First-principles data

formula & symmetry & functional & remark & energy of mixing ΔE$_{mix}$ (reference states: PtB and RhB, both in space group I4/mmm) [meV atom⁻¹] \\
\hline
orthorhombic PtRhB$_2$ & F222 & MS-B86bl & doubtful: the cell and its end members may not have kept one structure & 1.642 \\